Calculated properties

At the r2SCAN molecular dynamics level, the recoil ejection of MoF from the surface of one-layer MoS2 with 1.4 S atoms per nm² replaced by F (MoF with its shared ligands kicked outward normal to the surface, its Mo bonded to 5 surface S atoms and its F atoms making 2 bonds to surface Mo, Mo 1.58 Å under the uppermost atom, 1.40 nm², 0 K) (remark: not checked against measurements; it probably has to squeeze past another atom; the threshold for a recoil of one of its atoms alone could be quite different) shows a recoil energy threshold of 15.3 eV and a recoil threshold energy normalised by the frozen-atom removal energy of 1.32.
According to PBEsol on HSE06 geometries, the magnesium–hafnium complex (Mg_Al–Hf_Al) in 2H-AlN (q = +1, S = 1/2, approximate Cs symmetry) has a summed spin population Σρ(Al) of 0.01 electrons, a summed spin population Σρ(Hf) of 0.00 electrons, a summed spin population Σρ(Mg) of 0.02 electrons and a summed spin population Σρ(N) of 0.96 electrons.
At the RPBE//rev-vdW-DF2 level, H2 on Cl-precovered (8.2 Cl/nm²) Ru/Si-terminated CsCl-type RuSi(110) (periodic surface cell of 0.97 square nanometres) (remark: the same calculation in rev-vdW-DF2 missed its lab check on clean surfaces; the layer rearranges into a higher form than its reference, and a lower one may exist; the layer has a lower arrangement that the search missed; the search may have missed a lower arrangement of the layer) shows a ΔE_ads (negative for stable adsorption) of 0.05 eV and a change in adsorbate binding energy from the clean surface (positive = weakened, negative = strengthened) of 0.18 eV.
According to HSE06 hybrid DFT, O at an interstitial site in amorphous In-Ga-Zn oxide (In:Ga:Zn = 5:1:6 at. ratio) (site stable as a peroxide at charge 0, O coordinated by Zn (1.97 Å) and Zn (1.99 Å), its partner O by In (2.15 Å) and In (2.24 Å)) (remark: a learned potential made the glass; not checked against measurements, and a related check on crystals missed; a single hole may be bound too weakly; one site in one model; a lower form of another sort isn't counted) has a (0/-1) defect level below the bottom of the conduction band of -0.11 eV.
At the HSE06 hybrid DFT level, the magnesium–magnesium complex (Mg_B–Mg_B) in c-BN (charge -1, spin 1/2, about C2v symmetry, nucleus: B with 4 N at 1.53 to 1.58 Å, 4.05 Å from the atom with the most spin, mean of 2 alike) (remark: in a test radical the isotropic part was over 25% off the all-electron value) shows an isotropic component of the boron-11 hyperfine interaction of -2.19 MHz and a b(¹¹B) (A∥ = a + 2b) of 1.02 MHz.
According to r2SCAN meta-GGA, a Ga atom (bonded to 4 O; 3.63 Å from the defect) at an O vacancy holding one H (charge +1; as H on metal; the missing O was bonded to 3 In and 1 Ga; nearest metals Ga at 1.9 Å, In at 2.3 Å, In at 2.6 Å, In at 2.7 Å and Ga at 3.6 Å) in amorphous ternary oxide containing indium and gallium in a mole ratio of 1 to 1 (remark: such values missed their lab check; a learned potential made the glass) has a NQCC C_Q for Ga-71 of 12.0 MHz and a ηQ of 0.78.
At the HSE06 hybrid DFT level, ruthenium substituting for gallium (Ru_Ga) in wurtzite GaN (charge 0, spin 1/2, about Cs symmetry, nucleus: Ga with 4 N at 1.94 to 1.95 Å, 3.24 Å from the atom with the most spin, mean of 2 alike) (remark: the isotropic part lacks core polarization) shows a ⁶⁹Ga A-tensor eigenvalue of least magnitude of 53.6 MHz, an intermediate-magnitude principal value of the ⁶⁹Ga hyperfine tensor of 54.8 MHz and a largest-magnitude principal value of the ⁶⁹Ga hyperfine tensor of 61.0 MHz.
According to RPBE, an isolated Nb adatom at the B-type step (triangular microfacet) on Cu(111) (remark: the adatom is metastable, as it's lower once it enters or rearranges the surface; functionals disagree on its spin) has a ΔE(terrace → step foot) of -0.902 eV.
At the HSE06 hybrid DFT level, zinc hopping between interstitial positions in alpha-quartz GeO2 (P3_121) (path: the lowest for long-range travel along one line, charge +2) (remark: a rival form or path lies close; not checked against measurements) shows a lowest eigenvalue of the saddle-point elastic dipole tensor relative to the orientation-averaged ground state (positive for lattice expansion) of -2.0 eV, a middle principal value of the elastic dipole difference between the transition state and the orientational average of the ground state, positive for expansion of -1.8 eV and a max. principal value of the migration dipole tensor, transition state minus orientational average of the ground state (> 0 for expansion) of 2.5 eV.
According to r2SCAN meta-GGA, dissolved Sb in TiSi (Pnma) (rich limits set by the pure elements or spontaneous vacancies, ignoring other compounds) (remark: this method missed its lab check) has an equilibrium activation energy for diffusion by the Si vacancy mechanism, relative to its most stable site (Ti-rich limit) of 4.06 eV and an equilibrium activation energy for diffusion by the Si vacancy mechanism, relative to its most stable site (Si-rich limit) of 5.67 eV.
According to r2SCAN meta-GGA, vacancy-assisted beryllium migration in RuTi (Pm-3m) (replacing ruthenium, with a ruthenium-site vacancy as its partner) (remark: not checked against measurements; a structure wasn't relaxed in its final electronic state; an upper bound; activation energies built on it missed their lab check) has a migration energy for three-dimensional diffusion of 4.16 eV.
At the PBEsol ΔSCF on r2SCAN+rVV10 geometries level, an O atom (in C5HF6O2; bonded to C) of reacted hexafluoroacetylacetone (enol) (split into C5HF6O2 (on Zn) and H (on O)) on wurtzite ZnO(10-10) hydroxylated to 3.0 terminal and 3.0 bridging OH plus 3.0 adsorbed H2O per nm² (at a coverage of 0.75/nm²) (remark: its lab check passed, but had no case like this; other products may be lower) shows an EB(O 1s) (adsorbate-free surface E_vac = 0, calibrated to one experimental line) of 536.53 eV and an O 1s BE shift from the substrate signal of 1.48 eV.
At the r2SCAN meta-GGA level, O on As's site at the B core of the 30° Shockley partial in BAs (F-43m) (Burgers vector 1/6⟨112⟩, line along ⟨110⟩, glide plane (111), core structure: glide set, with its core atoms paired along the line, one defect per 13.5 Å of line) (remark: not checked against measurements) shows a (+1/0) transition level above the bulk valence band maximum for the defect at the dislocation core of 0.31 eV, a bulk defect level (+1/0) above Ev of 0.07 eV and a bulk defect level (0/-1) above Ev of 0.67 eV.
At the LAK with a full core hole on r2SCAN geometries level, an O atom (neighbours Ga at 1.81 Å (which has 4 O), In at 2.11 Å (6 O), In at 2.15 Å (5 O)) in amorphous 2:3:1 indium-gallium-zinc oxide (sample 8, generated by quenching, no defect introduced, smeared by 1 eV, energy axis anchored to the peak position measured for ZnO) (remark: such values missed their lab check; a learned potential made the glass) shows an E_onset (O K-edge, σ = 0.25 Mb) of 532.13 eV, an O K-edge XAS centroid (528–548 eV) of 538.25 eV, an E_peak (O K-edge XAS, peak 1 of 3) of 533.7 eV, an O K-edge NEXAFS peak energy (2nd peak out of 3) of 538.3 eV and an O K-edge absorption peak energy (3rd of 3 peaks) of 545.3 eV.
According to r2SCAN meta-GGA, an O atom (bonded to 3 Ga and 1 Zn; to 2 Ga and 1 Zn without the defect; 3.33 Å from the defect) at an O vacancy holding one H (charge +1; as H on metal; the missing O was bonded to 1 In, 1 Ga and 1 Zn; nearest metals Ga at 1.9 Å, In at 2.2 Å, Zn at 2.2 Å, Ga at 3.4 Å and Ga at 3.6 Å) in amorphous 1:4:1 indium-gallium-zinc oxide (remark: such values missed their lab check; a learned potential made the glass) has an electric quadrupole coupling constant C_Q of the O-17 nucleus of -2.75 MHz and a ηQ of 0.45.
At the transition-state theory with Eckart tunneling on PBE0-D3(BJ)//ωB97X-D3(BJ) level, NbHCl4 + SiH4 → NbH2Cl3 + SiH3Cl (gas-phase ligand exchange) (remark: not checked against measurements) shows a log10 of the high-pressure-limit rate constant (cm³ molecule⁻¹ s⁻¹) at 100 °C of -24.6, a log10 of the high-pressure-limit rate constant (cm³ molecule⁻¹ s⁻¹) at 200 °C of -22.3, a log10 of the high-pressure-limit rate constant (cm³ molecule⁻¹ s⁻¹) at 300 °C of -20.7 and a log10 of the high-pressure-limit rate constant (cm³ molecule⁻¹ s⁻¹) at 400 °C of -19.6.
According to optB88-vdW//rev-vdW-DF2, the reaction Ru(CH2CHCHCH2)(PhEt)* → Ru(CH2CHCHCH2)* + PhEt* on Ru(10-15) precovered with 5.9 NH per nm² (1.69 nm² cell, PhEt: ethylbenzene) (remark: the same calculation in rev-vdW-DF2 missed its lab check on clean surfaces' barriers; the layer rearranges into a higher form than its reference, and a lower one may exist; the barrier may be far too high, as the path may not begin at the reactant's lowest pose; the search may have missed a lower arrangement of the layer) has a transition-state energy relative to the adsorbed reactant of 0.79 eV.
At the rev-vdW-DF2 level, TMGa adsorbed on the clean Au(111) surface (coverage 0.86 per nm², reacted: split into GaC2H6 (on Au) and CH3 (on Au), 1 Ga-C bond opened) (remark: the same calculation in r2SCAN+rVV10 missed its lab check; the real surface's reconstruction is left out; other products may be lower) shows an energy of reactive adsorption from the gas phase, negative for exothermic adsorption of -0.67 eV.
At the r2SCAN+rVV10 level, an Y adatom on Pd(111) (remark: this method missed its lab check on metal adatoms; the slab's magnetism may be an artefact) shows an energy change on adsorbing an isolated atom on the surface (negative if bound) of -6.865 eV.
At the r2SCAN ΔSCF on r2SCAN+rVV10 geometries level, a surface C atom (bonded to 3 Si, and to C of the adsorbate; 0.1 Å above the adsorbate-free surface's top heavy atom) beside intact adsorbed acetic acid on bare 4H-SiC(11-20) (at a coverage of 0.93/nm²) (remark: at best metastable, as a reacted form is lower) shows an EB(C 1s) (adsorbate-free surface E_vac = 0, calibrated to one experimental line) of 289.00 eV, a C 1s BE shift from the substrate signal of 1.19 eV, an initial-state term of ΔEB(C 1s) relative to the substrate line of 1.16 eV and a final-state contribution to the C 1s core-level shift relative to the substrate peak of 0.03 eV.
According to PBE0-D3(BJ)/SMD//B3LYP-D4, the aqueous oxidation of the Si-Si bond of Si(SiH3)(OH)2-SiH3 (a cluster model of silicon) by ClO⁻ (3 further explicit waters, etchant at 1 mol/L, one-step oxidation) (remark: this method missed its lab check; only the oxidant's O transfer was searched, and its Cl transfer may be much faster) has a ΔG‡ at 25 °C (maximum rise in G from the reactants or any prior minimum) of 45.9 kJ/mol and a log10 k (Eyring, per bond, k in s⁻¹, 25 °C, 1 M etchant) of 4.7.
According to r2SCAN meta-GGA, an extra Y atom in amorphous sp²-bonded BN (mean over cells' lowest sites) (remark: not checked against measurements; the glass is a bond-switching model; a charge between them is left out, as it didn't stay on the guest) has a (+3/+1) defect level above the top of the valence band of 0.45 eV.
According to B3LYP-D4/C-PCM, transition state 1 in the aqueous-phase Si–O scission of the SiO2 model cluster Si(OSiH3)F2-OSiH3 by H3PO4 (1 further explicit water, etchant at 1 mol/L, associative path; at this point: Si-O forms) has a Si–O distance to the leaving group of 1.625 Å, a magnitude of the imaginary wavenumber of 125 cm⁻¹, a forming Si–O bond distance of 2.240 Å and an angle of the bond being formed to the leaving-group bond of 83 deg.
According to r2SCAN meta-GGA, diffusion of the interstitial H in bulk WC-type TaN (remark: not checked against measurements) has a migration energy of 2.13 eV.